First-principles data

At the r2SCAN+rVV10 level, the etch step *Al + *OH + HBr(g) → *Al-Br + H2O(g) (HBr turning OH into H2O; once the site has reacted with 1 HBr) on amorphous Al2O3 with no adsorbates or capping groups (at a site with one Al that starts bonded to O at 1.78, O at 1.78, O at 1.86, O at 1.89 and O at 1.90 Å, 1.11 nm² cell) (remark: one patch of a glass that a learned potential made) shows a length of the new aluminum–bromine bond in the reaction product of 2.54 Å.